Computed values

Calculations on tetragonal tungsten bronze K₂LaTa₅O₁₅ with DFT-r2SCAN (remark: has imaginary modes) yield a softest phonon mode frequency (negative if unstable) of -67 cm-1 and a frequency of the highest phonon mode of 976 cm-1.
Calculations on CdZn₃O₄ (space group Pmn2₁) with DFT-r2SCAN yield an atomic volume of 12.8 Å3/atom.
With r²SCAN + spin-orbit coupling, we obtain for holes in wulfenite (PbMoO4) (space group I41/a) a S (300 K, doping 1e+18 cm⁻³) of 689 μV K⁻¹, a S (300 K, doping 1e+19 cm⁻³) of 491 μV K⁻¹, a S (300 K, doping 1e+20 cm⁻³) of 296 μV K⁻¹ and a S (300 K, doping 1e+21 cm⁻³) of 120 μV K⁻¹.
Calculations on Ba₃SrSn₄O₁₂ (space group Pmmm) with DFT-r2SCAN yield a computed bandgap of 1.70 eV.
With DFT-r2SCAN, we obtain for gamma-calcium sulfate (space group P6₂22) a frequency of the highest phonon mode of 1231 cm-1, a maximum ωLO(Γ) of 1231 cm-1, an average phonon frequency of 488 cm-1, a Debye temperature θD from the average phonon frequency of 937 K, a largest phonon band gap of 337 cm-1 and a zero-point energy of 90.8 meV/atom.
Calculations on CaNiGe2 (space group Cmcm) with DFT-r2SCAN yield a resistivity at 300 K with current parallel to a of 22 μΩ cm, a b-axis resistivity at 300 K of 33 μΩ cm and a resistivity parallel to c at 300 K of 16 μΩ cm.
With r²SCAN+rVV10, we obtain for BaAuTeF (space group P4/nmm) (remark: has imaginary modes) a softest phonon mode frequency (negative if unstable) of -41 cm-1, a frequency of the highest phonon mode of 315 cm-1 and a maximum ωLO(Γ) of 315 cm-1.
Calculations on In₂ZrBr₆ (space group P4/mnc) with DFT-HSE06 yield an electronic part of the relative permittivity (εel) of 4.64, an optical index n of 2.15, a linear birefringence of 0.031, a reflectivity below the band gap of 0.134 and an electronic polarizability volume of 37.0 Å³ per formula unit.
With HSE06 + spin-orbit coupling, we obtain for p-type carriers in RbSr₄(BO₃)₃ (space group Ama2) (remark: The holes are so heavy that they may hop rather than move in bands, which the calculation assumes) a maximum power factor per unit relaxation time (PF/τ) at 300 K of 4.3 ×10¹⁰ W/(m K² s), a maximum power factor per unit relaxation time (PF/τ) at 600 K of 3.5 ×10¹⁰ W/(m K² s) and a maximum power factor per unit relaxation time (PF/τ) at 900 K of 2.9 ×10¹⁰ W/(m K² s).
With DFT-r2SCAN, we obtain for V₂Fe₃Ge₂ (space group R3m) a F_vib including zero-point energy at 50 K of 46 meV/atom, a F_vib including zero-point energy at 100 K of 44 meV/atom, a F_vib including zero-point energy at 200 K of 34 meV/atom, a F_vib including zero-point energy at 298 K of 14 meV/atom, a F_vib including zero-point energy at 600 K of -87 meV/atom and a F_vib including zero-point energy at 1000 K of -280 meV/atom.
With r²SCAN+rVV10, we obtain for NaLiTe (space group Pnma) (T = 300 K) a κ_lat of 2.4 W/(m K), an isotopically pure lattice thermal conductivity of 2.4 W/(m K), a lattice thermal conductivity including grain-boundary scattering (100 nm grains) of 1.7 W/(m K), a lattice thermal diffusivity (D_lat) of 1.5 mm²/s, a constant-volume heat capacity of 1.60 MJ/(m³ K) and a heat-capacity-weighted phonon–phonon linewidth in per cent of frequency of 2.7.
Calculations on p-type carriers in Zn₂In₂S₅ (space group P6₃mc) with HSE06 + spin-orbit coupling yield a S (900 K, doping 1e+18 cm⁻³) of 445 μV K⁻¹, a S (900 K, doping 1e+19 cm⁻³) of 444 μV K⁻¹, a S (900 K, doping 1e+20 cm⁻³) of 247 μV K⁻¹ and a S (900 K, doping 1e+21 cm⁻³) of 52 μV K⁻¹.
With DFT-r2SCAN, we obtain for Ba₂PtCu (space group R3m) a superconducting transition temperature for μ* = 0.10 of 0.13 K and a superconducting transition temperature for μ* = 0.16 of 0.00 K.
With DFT-r2SCAN, we obtain for SrPd3O6 (space group Cmmm) a F_vib including zero-point energy at 50 K of 68 meV/atom, a F_vib including zero-point energy at 100 K of 67 meV/atom, a F_vib including zero-point energy at 200 K of 58 meV/atom, a F_vib including zero-point energy at 298 K of 43 meV/atom, a F_vib including zero-point energy at 600 K of -39 meV/atom and a F_vib including zero-point energy at 1000 K of -203 meV/atom.
Calculations on LiBaAs (space group P6̄m2) with r²SCAN+rVV10 and r²SCAN yield a maximum e33 over all directions of 0.30 C/m², a max. longitudinal piezo coefficient d of 5.2 pC/N, a maximum shear piezoelectric response d_shear of 10.3 pC/N, an absolute hydrostatic piezoelectric constant dh of 0.0 pC/N, a maximum longitudinal piezoelectric voltage coefficient of 41.6 mV m/N and a maximum thickness-mode electromechanical coupling coefficient k_t² of 0.9 %.
Calculations on Ca₃CrN₃ (space group Cmcm) (T = 300 K) with DFT-r2SCAN yield a κ_lat of 8.7 W/(m K), an isotopically pure lattice thermal conductivity of 8.8 W/(m K), a lattice thermal conductivity including grain-boundary scattering (100 nm grains) of 5.5 W/(m K), a lattice thermal diffusivity (D_lat) of 4.0 mm²/s, a constant-volume heat capacity of 2.17 MJ/(m³ K) and a heat-capacity-weighted phonon–phonon linewidth in per cent of frequency of 1.4.
With HSE06 + spin-orbit coupling, we obtain for electron transport in bismuthinite (bismuth sulfide) (space group Pnma) a S (600 K, doping 1e+18 cm⁻³) of -552 μV K⁻¹, a S (600 K, doping 1e+19 cm⁻³) of -354 μV K⁻¹, a S (600 K, doping 1e+20 cm⁻³) of -164 μV K⁻¹ and a S (600 K, doping 1e+21 cm⁻³) of -43 μV K⁻¹.
Calculations on Sc₂V₄O₉ (space group P2/c) with r²SCAN+U yield a Sc-projected mean phonon frequency of 282 cm-1, a V-projected mean phonon frequency of 284 cm-1 and an O-projected mean phonon frequency of 437 cm-1.
Calculations on LiH₃As₂O₇ (space group C2/m) with DFT-r2SCAN yield an electron polaron coupling constant α of 2.06, a binding energy of the electron polaron of 166 meV, an electron-polaron mass m_pol of 0.82 mₑ and an average longitudinal optical (LO) phonon energy of 79 meV.
Calculations on Mg₂ZrN₂ (space group P3̄m1) with DFT-r2SCAN yield a plasma frequency along the a axis of 4.7 eV and a Drude plasma energy ħω_p in the c direction of 2.0 eV.
Calculations on the Pd 3d photoelectron line of palladium silicide (space group P6̄2m) (reference: palladium, in space group 225) with DFT-r2SCAN yield a Fermi-referenced EB of 336.77 eV, a core-level shift (CLS) of 1.69 eV, an initial-state CLS of 0.96 eV and a screening contribution to the core-level shift of 0.73 eV.
Calculations on MgSnP2 (space group I-42d) with r²SCAN + spin-orbit coupling yield a ratio of electrical conductivity to relaxation time at 900 K without doping of 0.00011 ×10¹⁸ per Ω m s.
Calculations on electron transport in LiSr₂NH₂ (space group Pnma) with r²SCAN + spin-orbit coupling yield a maximum PF/τ at 300 K with a Seebeck coefficient of at least 100 μV/K in magnitude of 10 ×10¹⁰ W/(m K² s).
With DFT-r2SCAN, we obtain for ZnGa2S4 (space group P-42m) (at 600 K) a median phonon MFP for thermal transport of 60 nm, a median heat-carrier speed of 2.9 km/s and a median lifetime of the phonons responsible for heat conduction of 18 ps.